magnesium nickel aluminum oxide Mg30NiAlO32 in P4/mmm, no. 123 by r²SCAN+U => valence band edge splitting ΔEv between spin channels 0.84 eV, width of the fully spin-polarized energy window above the CBM 0.00 eV
calcium platinum phosphide CaPtP in P-6m2, no. 187 by r²SCAN => DOS(EF) 0.39 per eV per atom
intermetallic Rh2HfAl in P4/mmm, no. 123 by r²SCAN => color coordinate L* 70, a* coordinate in CIELAB color space 8, color parameter b* 3, colour coordinate C* (CIELAB) 9
CaRuSi2 in P21/m by r²SCAN => distance between the nearest ruthenium and silicon atoms 2.34 angstrom, distance between the nearest calcium and silicon atoms 3.02 angstrom